Simulation summary

| Crystal | Space group | System | Method | Remark | Result |
|---|---|---|---|---|---|
| Aurivillius-phase SrBi₂Ta₂O₉ | Cmc2₁ | point defect Gd_Ta | HSE | the host's gap is unsure; 4f levels left out | charge-state transition level (2−/0) referenced to the VBM 1.23 eV; charge-state transition level (2−/0) under the CBM 2.53 eV |
| alpha-GaN | - | Sc_Ga–Nᵢ, net spin 1 μB at charge 0 and 0 μB at charge -1 | r²SCAN | this method missed its lab check | charge-state transition level (−/0) referenced to the VBM 1.85 eV; charge-state transition level (−/0) under the CBM 0.52 eV |
| HfZrO4 | Pc | C on O's site next to C on O's site, an ordered alloy, in its lowest form at each charge | HSE | its two charges lie on unlike sites or axes; not checked against measurements | charge-state transition level (2−/0) referenced to the VBM 4.08 eV; pressure coefficient of the energy separation from the VBM up to the (0/-2) level -2 meV/GPa; d[E_C − ε(0/-2)]/dP 13 meV/GPa |
| substitutional Ga on the Sn site in a freestanding puckered SnSe monolayer | - | - | r2SCAN+rVV10+SOC | such values missed their lab check | charge-state transition level (−/+) referenced to the VBM 0.61 eV; charge-state transition level (−/+) under the CBM 0.69 eV; charge-state transition energy E(+1/-1) on the absolute vacuum scale -4.03 eV |
| ferroelectric LiNbO3 | R3c | Pd on Nb's site | G0W0@r2SCAN + r2SCAN relaxation energies | less sure for a partly filled d or f shell; a charge may not be stable; the carriers may be the host's own; the host's gap is unsure; a doubtful quasiparticle; not converged with the cell's size; not checked against measurements | charge-state transition level (5−/4−) referenced to the VBM 5.13 eV |
| C-type La₂O₃ | - | point defect Si_O | G0W0@r2SCAN + r2SCAN relaxation energies | r2SCAN misplaces the host's 4f levels; an unsure finite-size correction; the host's gap may be too narrow; not converged with the cell's size; not checked against measurements | charge-state transition level (4+/5+) referenced to the VBM 2.97 eV |
| 2H-AlN | - | Ge_Al–Li_Al, in its lowest form at each charge | DD-r2SCAN | not checked against measurements | charge-state transition level (−/0) referenced to the VBM 1.90 eV; pressure coefficient of the energy separation from the VBM up to the (0/-1) level -2 meV/GPa; d[E_C − ε(0/-1)]/dP 46 meV/GPa |
| cubic InAl₃P₄ | P4̄3m | point defect Re_In, an ordered alloy | r2SCAN with HSE06 band edges | spin-orbit coupling matters here, and is left out; less sure for a partly filled d or f shell; the host's gap may be too narrow | charge-state transition level (+/2+) referenced to the VBM 0.43 eV; charge-state transition level (+/2+) under the CBM 1.98 eV; charge-state transition level (0/+) referenced to the VBM 0.96 eV; charge-state transition level (0/+) under the CBM 1.45 eV; charge-state transition level (−/0) referenced to the VBM 2.20 eV; charge-state transition level (−/0) under the CBM 0.20 eV |
| sphalerite (ZnS) | - | point defect Siᵢ | HSE | a lower state may be missing; the guest may have taken a host atom's site; the host's gap may be too narrow; this method missed its lab check | charge-state transition level (0/2+) referenced to the VBM 1.94 eV; charge-state transition level (0/2+) under the CBM 1.43 eV |
| monoclinic InAl₇N₈ | Cm | point defect Ba_In, an ordered alloy | DD-RSH-CAM | this method missed its lab check | charge-state transition level (+/3+) referenced to the VBM 0.64 eV; charge-state transition level (+/3+) under the CBM 4.57 eV; charge-state transition level (0/+) referenced to the VBM 1.67 eV; charge-state transition level (0/+) under the CBM 3.54 eV; charge-state transition level (−/0) referenced to the VBM 2.38 eV; charge-state transition level (−/0) under the CBM 2.84 eV |
| α-Al₂O₃ | - | Cl_O–Si_Al, in its lowest form at each charge | HSE | the pair may not be bound; its two charges lie on unlike sites or axes; not checked against measurements | charge-state transition level (0/2+) referenced to the VBM 6.11 eV; pressure coefficient of the energy separation from the VBM up to the (+2/0) level 27 meV/GPa; d[E_C − ε(+2/0)]/dP 24 meV/GPa |
| CuAu-I GaAlAs₂ | - | point defect Bᵢ, an ordered alloy | r2SCAN with HSE06 band edges | a lower state may be missing; a charge may not be stable | charge-state transition level (0/+) referenced to the VBM 1.13 eV; charge-state transition level (0/+) under the CBM 0.72 eV; charge-state transition level (−/0) referenced to the VBM 1.26 eV; charge-state transition level (−/0) under the CBM 0.58 eV |